RPBE predicts that Al at the symmetric tilt GB in hcp Ru with boundary plane (11-24) and tilt axis [1-100] (solute coverage of 1.55 nm⁻²) (remark: the same calculation in r2SCAN missed its lab check) has a segregation energy from its most stable site in bulk Ru (negative if bound) (most stable site) of -0.51 eV.